First-principles data

CaPtSiGe2 in I4mm, (100) surface, 4.4 Å film
functional: HSE06
DOS near E_F (about ±0.2 eV): 0.517 states/eV per atom

YScSe2 in R3m, #160
functional: HSE06
DOS near E_F (about ±0.2 eV): 0.205 states/eV per atom
mean Fermi speed: 3.226 10⁵ m/s

Zr5Ru4Cu in P4/mmm, #123, (1 0 1) face, 12.6 Å film
functional: PBEsol
DOS near E_F (about ±0.2 eV): 0.649 states/eV per atom

LaNi2SnP in P4/nmm, #129, (1 0 0) face, 8.5 Å film
functional: PBEsol
DOS near E_F (about ±0.2 eV): 0.729 states/eV per atom

TaRu5Si4, thin film exposing the (101) face, about 9 Å thick (on the ordered crystal's own axes)
functional: r2SCAN
DOS near E_F (about ±0.2 eV): 0.437 states/eV per atom

Pt2CuIn4 in R-3m, #166
functional: BEEF-vdW
DOS near E_F (about ±0.2 eV): 0.438 states/eV per atom

Hf5In2, (100) film, about 13 Å thick ({211} on the underlying cubic axes)
functional: r2SCAN
DOS near E_F (about ±0.2 eV): 1.032 states/eV per atom

Ta2MnFe in P4/mmm
functional: PBEsol
DOS near E_F (about ±0.2 eV): 0.657 states/eV per atom
mean Fermi speed: 3.692 10⁵ m/s
spin polarization around the Fermi energy: 57.99 %
arithmetic mean of the Voigt and Reuss shear moduli: 93.37 GPa
E_VRH: 249.2 GPa
elastic modulus C11: 420.8 GPa

BaScAu in P4/nmm, #129, (1 0 1) face, 12.1 Å film
functional: AM05
DOS near E_F (about ±0.2 eV): 1.331 states/eV per atom

Zr3Ag5, thin film exposing the (110) face, about 7 Å thick
functional: MS1
DOS near E_F (about ±0.2 eV): 0.677 states/eV per atom

MoCuAl4 in P4/mmm, #123, (1 0 1) face, 13.5 Å film
functional: HISS
remark: doubtful: the cells may differ in a second way, such as a distortion that only some of them made, so their differences needn't come from the stated change
DOS near E_F (about ±0.2 eV): 0.397 states/eV per atom

Sc5Ag4Al in P4/mmm, #123
functional: HSE06
DOS near E_F (about ±0.2 eV): 0.531 states/eV per atom

Zr4Zn2S in C2/m, #12, (1 0 0) face, 13.3 Å film
functional: PBEsol
DOS near E_F (about ±0.2 eV): 1.126 states/eV per atom

Hf2Ta3VC6 in C2/m, #12, (1 0 0) face, 14.1 Å film
functional: HSE06
DOS near E_F (about ±0.2 eV): 0.248 states/eV per atom

Ti2Ni2Al in P4/mbm, #127, (1 0 0) face, 13.4 Å film
functional: r2SCAN
DOS near E_F (about ±0.2 eV): 0.812 states/eV per atom

Nb2IrPd, thin film exposing the (110) face, about 8 Å thick, with Ta for the outermost Nb
functional: LDA
DOS near E_F (about ±0.2 eV): 0.858 states/eV per atom

HfTi3As2P2 in P3m1, #156, (11-20) face, 7.1 Å film
functional: r2SCAN
DOS near E_F (about ±0.2 eV): 0.704 states/eV per atom

Pt2Ag in P-3m1, #164, (10-10) face, 11.9 Å film
functional: PBEsol
DOS near E_F (about ±0.2 eV): 1.037 states/eV per atom

TaRhAl2 in P4/mmm, #123, (1 1 0) face, 8.3 Å film
functional: HSEsol
DOS near E_F (about ±0.2 eV): 0.433 states/eV per atom

Rh2Ni3, (001) film, about 13 Å thick ({110} on the underlying cubic axes)
functional: PBEsol
DOS near E_F (about ±0.2 eV): 1.920 states/eV per atom
spin polarization around the Fermi energy: -28.51 %
highest spin magnetic moment among all atomic sites: 0.713 Bohr magnetons

TaTe5 in Cmcm, #63, freestanding sheet, 1 layer
functional: optB88-vdW
DOS near E_F (about ±0.2 eV): 0.427 states/eV per atom

Ta4Rh, (110) film, about 10 Å thick ({310} on the underlying cubic axes), with Ti for the outermost Ta
functional: PBEsol
DOS near E_F (about ±0.2 eV): 1.194 states/eV per atom

Ag3Cu2 in I4/mmm, (110) surface, 7.9 Å film
functional: LDA
DOS near E_F (about ±0.2 eV): 0.272 states/eV per atom

Hf3RhAu2Al3 in P-62m, (10-10) surface, 5.8 Å film
functional: PBEsol
DOS near E_F (about ±0.2 eV): 0.847 states/eV per atom